{"compound": "Cl-terminated Ge(001)-(2×1)", "system": "neutral Al atom on Ge's site, A = 1.28 nm² per surface cell", "method": "r2SCAN+rVV10", "avg. Al-host bond length (top atomic layer) [Å]": 2.53, "⟨d(Al–host)⟩ for Al in atomic layer 2 [Å]": 2.48, "mean host–Al bond length for substitutional Al in the third atomic layer between the dimer rows [Å]": 2.47, "⟨d(Al–host)⟩, layer 3, under a dimer row [Å]": 2.46, "mean Al–host bond length in the fourth atomic layer (between the dimer rows) [Å]": 2.47, "mean host–Al bond length for substitutional Al in the fourth atomic layer under a dimer row [Å]": 2.44}